gaseous Hf(MeCp)Et3 by PBE0-D3(BJ) => electric dipole moment 1.31 D, HOMO level -6.51 eV, theoretical HOMO/LUMO gap, ΔEH-L 5.88 eV, vibrational zero-point energy 791.6 kJ/mol, molar entropy under standard conditions of pressure, 298 K 588 J/(mol K), harmonic wavenumber of the most intense infrared absorption 3017 cm⁻¹